DFT results

compound, symmetry, system, method, remark, enthalpy of formation [eV per atom]
Zr₃WMo₂N₆, R3, -, PBEsol, -, -1.06
Zn₂CdF₂Br₄, I4/mmm, -, LDA, -, -1.41
AlGa₂As₃, P3m1, -, rev-vdW-DF2, doubtful: it includes the strain energy of another functional's geometry, -0.37
SrCu2Ga, R-3m, -, PBE, doubtful: it includes the strain energy of another functional's geometry, -0.25
Ga₃AlN₂P₂, Cm, -, r²SCAN+D3(BJ), doubtful: it includes the strain energy of another functional's geometry, -0.52
Cr₂Si₂Te₅S, -, two-dimensional crystal, PBE, -, -0.23
SnSi₂Ge₃, Imm2, -, SevenNet-l3i5 (machine-learned potential), -, 0.03
Cd₃SeTe₂, Imm2, -, r²SCAN, -, -0.62